amorphous multicomponent oxide with In, Ga and Zn cations in a mole ratio of 1:2:1, O atom (of a hydroxyl; neighbours Ga at 1.99 Å (which has 5 O), Zn at 2.25 Å (4 O), In at 2.28 Å (6 O); H at 1.003 Å; 1.0 Å from the defect) at interstitial H (charge +1; as a hydroxyl; nearest metals Zn at 2.3 Å, In at 2.4 Å, Ga at 2.6 Å, In at 2.6 Å and Ga at 2.8 Å) by HSE06 on r2SCAN geometries (remark: such values missed their lab check; a learned potential made the glass) → ¹⁷O quadrupolar coupling constant C_Q -4.55 MHz, quadrupolar asymmetry parameter η_Q 0.70